First-principles data

compound  symmetry  functional  remark  energy of formation [eV per atom]
Fe₂Al  I4₁/amd  r2SCAN+rVV10  doubtful: it includes the strain energy of another functional's geometry  -0.17